Compound, Space group, Method, Remark, Formation energy from the elements [eV/atom], observed
orthorhombic ZrNb2Mo2, #63, HSE06, doubtful: it includes the strain energy of another functional's geometry, -0.01, -
monoclinic Sc6SiSe5, #12, TM, doubtful: it includes the strain energy of another functional's geometry, -1.58, -
orthorhombic Ti4SiN2, #63, LDA, -, -1.59, -
rhombohedral gallium phosphide (GaP), #166, GGA-PBEsol, -, -0.28, "GaP (sphalerite, F-43m): formation enthalpy -24.9 kcal/mol, or -0.54 eV/atom (298 K, from cell with black phosphorus, emf)"
monoclinic ZnHg2BiI3, #6, r²SCAN, -, -0.36, -
cubic MgZrPdZn, #216, PET-OMat-S (machine-learned potential), -, -0.50, -
Zr4Ga2Se3S5, Cm, MS1, doubtful: it includes the strain energy of another functional's geometry, -1.24, -
TiNiAg, I4mm, GGA-PBEsol, -, -0.21, -